First-principles data

formula, system, theory, remark, result
amorphous form of Ga₂O₃, "Ga atom (bonded to 4 O at 1.80 to 1.86 Å), defect-free quenched configuration #7", LAK on r2SCAN geometries, such values missed their lab check; a learned potential made the glass, ⁷¹Ga NMR quadrupolar coupling parameter C_Q -17.6 MHz
amorphous oxide of Ga and Zn in the atomic ratio 2:1, "Ga atom (bonded to 4 O; 3.63 Å from the defect) at interstitial H (charge -1; as H on metal; nearest metals Ga at 1.6 Å, Zn at 1.9 Å, Ga at 3.0 Å, Ga at 3.3 Å and Ga at 3.6 Å)", r²SCAN, such values missed their lab check; a learned potential made the glass; usually not the lowest form at this charge; includes a lasting rearrangement of the glass, ⁷¹Ga NMR quadrupolar coupling parameter C_Q 11.7 MHz; electric field gradient asymmetry parameter 0.68
amorphous oxide of Ga and Zn in the atomic ratio 1:1, "Ga atom (bonded to 4 O; 3.57 Å from the defect) at an O vacancy holding one H (charge -1; as H on metal; the missing O was bonded to 2 Ga and 1 Zn; nearest metals Ga at 1.4 Å, Ga at 2.0 Å, Zn at 2.0 Å, Ga at 3.3 Å and Ga at 3.5 Å)", r²SCAN, such values missed their lab check; a learned potential made the glass; metals trap two of the electrons; includes a lasting rearrangement of the glass, ⁷¹Ga NMR quadrupolar coupling parameter C_Q -9.3 MHz; electric field gradient asymmetry parameter 0.74
"In-Ga-Zn oxide (amorphous, 1:4:1 metal atomic ratio)", "Ga atom (bonded to 4 O at 1.81 to 1.89 Å) (the higher in coupling of 2 such), defect-free quenched configuration #8", r2SCAN with semicore states, such values missed their lab check; a learned potential made the glass, ⁷¹Ga NMR quadrupolar coupling parameter C_Q -17.9 MHz
amorphous In-Ga oxide (In:Ga = 1:2), "Ga atom (bonded to 4 O; 3.54 Å from the defect) at an O vacancy (charge +2; the missing O was bonded to 1 In and 2 Ga; nearest metals Ga at 2.0 Å, Ga at 2.1 Å, In at 2.2 Å, Ga at 3.3 Å and Ga at 3.5 Å)", r²SCAN, such values missed their lab check; a learned potential made the glass, ⁷¹Ga NMR quadrupolar coupling parameter C_Q -23.5 MHz; electric field gradient asymmetry parameter 0.39
amorphous oxide of In and Ga in the atomic ratio 1:5, "Ga atom (bonded to 4 O; 3.88 Å from the defect) at an O vacancy (charge +2; the missing O was bonded to 3 Ga; nearest metals Ga at 2.1 Å, Ga at 2.3 Å, Ga at 2.7 Å, Ga at 2.7 Å and Ga at 3.8 Å)", LAK on r2SCAN geometries, such values missed their lab check; a learned potential made the glass, ⁷¹Ga NMR quadrupolar coupling parameter C_Q 17.8 MHz
amorphous Ga-Zn oxide (Ga:Zn = 5:1), "Ga atom (bonded to 4 O; 3.83 Å from the defect) at interstitial H (charge -1; as a hydroxyl; nearest metals Ga at 2.5 Å, Zn at 2.5 Å, Ga at 2.6 Å, Ga at 2.7 Å and Ga at 2.9 Å)", LAK on r2SCAN geometries, such values missed their lab check; a learned potential made the glass; metals trap two of the electrons, ⁷¹Ga NMR quadrupolar coupling parameter C_Q 16.1 MHz